Simulation summary

cubic Li$_{2}$PbRh (F-43m, #216) was studied in r2SCAN, for the best-conducting or the mean polarisation (remark: above a zero of ε1 at 3.61 eV that is too damped to count), where its energy of the lowest plasmon for the best-conducting or the mean polarisation equals 12.56 eV.

tetragonal Al$_{6}$BaGe$_{2}$ (P4/mmm, #123) (wavelength: 354, thickness: 10) was studied in r²SCAN, where its chroma C* equals 6, its share of sunlight that a flat surface absorbs equals 34 %, its transmittance of daylight through a film 10 nm thick equals 13 %, its width of the hyperbolic range of photon energy equals 0.14 eV and its contrast of the reflectance between polarisations at 354 nm equals 6 points.

Within r²SCAN, monoclinic GaTa$_{2}$V$_{3}$ (Cm, #8) is found to have a calculated band gap of 0.0 eV.

tetragonal Cu$_{2}$PdSe$_{4}$W (P-42m, #111) was studied in r²SCAN, where its formation energy equals -0.4 eV/atom.